DFT results

## Co2Pt (P-3m1), (10-12) surface
DFT-r2SCAN results
vacuum work function: 4.90 eV

## FeRu (Pm-3m, #221), (211)-oriented surface
DFT-r2SCAN results
vacuum work function: 4.40 eV

## CsRbCu4F12 (I-4m2), (100) surface
r²SCAN+rVV10 results
vacuum work function: 7.25 eV

## ZrMn2Pd3 (P-3m1), (0001) surface
DFT-r2SCAN results
vacuum work function: 4.04 eV